DFT results

1. LaRh3Si2 (P6/mmm), r2SCAN structure: r²SCAN ρ₀λ product along a (constant mean free path approximation) 41.3 ×10⁻¹⁶ Ω m², product of bulk resistivity and electron mean free path for current along c, with constant mean free path 8.29 ×10⁻¹⁶ Ω m², constant-mean-free-path ρλ (harmonic mean over the three principal axes) 17.7 ×10⁻¹⁶ Ω m²
2. hexagonal RhTe (P63/mmc, No. 194): r²SCAN (remark: not checked against measurements) ρ₀λ product along a (constant mean free path approximation) 12.3 ×10⁻¹⁶ Ω m², product of bulk resistivity and electron mean free path for current along c, with constant mean free path 7.86 ×10⁻¹⁶ Ω m², direction-averaged ρ₀λ product (constant mean free path approximation) 10.4 ×10⁻¹⁶ Ω m²
3. NiAs-type PtBi, relaxed using the r2SCAN functional: r2SCAN with spin–orbit coupling ρ₀λ product along a (constant mean free path approximation) 9.86 ×10⁻¹⁶ Ω m², product of bulk resistivity and electron mean free path for current along c, with constant mean free path 13.7 ×10⁻¹⁶ Ω m², constant-mean-free-path ρλ (harmonic mean over the three principal axes) 10.9 ×10⁻¹⁶ Ω m²
4. tetragonal HfCuSi2 (P4/nmm, No. 129), relaxed using the r2SCAN functional: HSE06 ρ₀λ product along a (constant mean free path approximation) 12.7 ×10⁻¹⁶ Ω m², product of bulk resistivity and electron mean free path for current along c, with constant mean free path 20.9 ×10⁻¹⁶ Ω m², constant-mean-free-path ρλ (harmonic mean over the three principal axes) 14.6 ×10⁻¹⁶ Ω m²